DFT results

* reaction hfac* → CHC(CF3)O* + CF3CO* on Ir(100), hfac: hexafluoroacetylacetonate: rev-vdW-DF2 length of the breaking C-C bond at the TS 2.03 Å, TS imaginary mode frequency with a frozen slab (absolute value) 191 cm⁻¹, Bader charge on the adsorbate in the transition state (net) -0.99 e, zero-point energy contribution to the forward activation barrier -0.05 eV